Simulation summary

Compound & Symmetry & Theory & m*$_{DOS}$,h [m₀] & Splitting between the top two valence bands at the VBM [eV] & Contrast between electron and hole directions & Average effective mass of the heavier carrier [m₀] \\
\hline
NaBaSb & P63/mmc & r²SCAN+rVV10 & 0.281 & 0.41 & 6.2 & 0.34 \\